DFT results

With DFT-HSE06, we obtain for Li on Mg's site next to Sc on Mg's site in MgO [Fm-3m] (charge +1, spin 1/2, about Cs symmetry, nucleus: Li with 6 O at 1.95 to 2.32 Å, part of the defect, 2.32 Å from the atom with the most spin) (remark: HSE06, which gave the structure, may spread the hole too far) an isotropic hyperfine constant a(⁷Li) of -5.58 MHz, a ⁷Li dipolar hyperfine coupling T (A∥ = a_iso + 2T) of 1.80 MHz, an e²qQ/h for ⁷Li of -0.05 MHz, a net unpaired spin inside the atomic Voronoi polyhedron of -0.001 electrons, a s-orbital spin population in the atom's PAW sphere of -0.001 electrons and an atomic p spin population ρp (PAW sphere) of -0.001 electrons.

With PBEsol on HSE06 geometries, we obtain for a complex of calcium incorporated on the gallium sublattice and lithium incorporated on the gallium sublattice in beta-gallium sesquioxide (charge -2, spin 1/2, on the Ga site with 4 O at a mean 1.84 Å and the Ga site with 6 O at a mean 2.00 Å, about C1 symmetry, nucleus: Li with 4 O at 1.84 to 1.95 Å, part of the defect, 1.95 Å from the atom with the most spin) an isotropic hyperfine constant a(⁷Li) of -2.66 MHz, a ⁷Li dipolar hyperfine coupling T (A∥ = a_iso + 2T) of 2.40 MHz, an e²qQ/h for ⁷Li of -0.13 MHz and a net unpaired spin inside the atomic Voronoi polyhedron of -0.001 electrons.

With PBEsol on HSE06 geometries, we obtain for Li on Ga's site next to P on N's site in wurtzite GaN [P63mc] (charge +1, spin 1/2, about C1 symmetry, nucleus: Li with 3 N at 1.88 to 2.00 Å, 1 P at 2.28 Å and 3 Ga at 2.49 to 2.72 Å, part of the defect, 2.28 Å from the atom with the most spin) (remark: this charge is never the stable one) an isotropic hyperfine constant a(⁷Li) of 13.9 MHz, a ⁷Li dipolar hyperfine coupling T (A∥ = a_iso + 2T) of 0.83 MHz, an e²qQ/h for ⁷Li of -0.39 MHz and a net unpaired spin inside the atomic Voronoi polyhedron of 0.021 electrons.

With DD-PBE0 on HSE06 geometries, we obtain for Lu on Hf's site next to interstitial Li in monoclinic HfO2 [P21/c] (charge +1, spin 1/2, about C1 symmetry, nucleus: Li with 5 O at 1.80 to 2.31 Å, 2 Hf at 2.48 to 2.75 Å and 1 Lu at 2.60 Å, part of the defect, 3.43 Å from the atom with the most spin) an isotropic hyperfine constant a(⁷Li) of -0.43 MHz, a ⁷Li dipolar hyperfine coupling T (A∥ = a_iso + 2T) of 0.59 MHz, an e²qQ/h for ⁷Li of 0.29 MHz and a net unpaired spin inside the atomic Voronoi polyhedron of 0.000 electrons.

Calculations on a complex of lithium incorporated on the aluminum sublattice and the nitrogen vacancy in AlN (aluminium nitride) (charge 0, spin 1/2, about Cs symmetry, nucleus: Li with 3 N at 1.94 to 1.96 Å, part of the defect, 3.42 Å from the atom with the most spin) with DFT-HSE06 yield an isotropic hyperfine constant a(⁷Li) of 0.03 MHz, a ⁷Li dipolar hyperfine coupling T (A∥ = a_iso + 2T) of 1.54 MHz, an e²qQ/h for ⁷Li of -0.41 MHz, an asymmetry parameter of the electric-field-gradient (EFG) tensor of 0.11, a net unpaired spin inside the atomic Voronoi polyhedron of 0.076 electrons and an atomic p spin population ρp (PAW sphere) of 0.002 electrons.

Calculations on a complex of copper incorporated on the zinc sublattice and the lithium interstitial in ZnO (zinc monoxide) (charge +1, spin 1/2, about C1 symmetry, nucleus: Li with 3 O at 1.87 to 1.97 Å, 1 Cu at 2.41 Å and 5 Zn at 2.41 to 2.54 Å, part of the defect, 2.41 Å from the atom with the most spin) with PBEsol on HSE06 geometries yield an isotropic hyperfine constant a(⁷Li) of -0.88 MHz, a ⁷Li dipolar hyperfine coupling T (A∥ = a_iso + 2T) of 1.22 MHz, an e²qQ/h for ⁷Li of -0.15 MHz and a net unpaired spin inside the atomic Voronoi polyhedron of -0.003 electrons.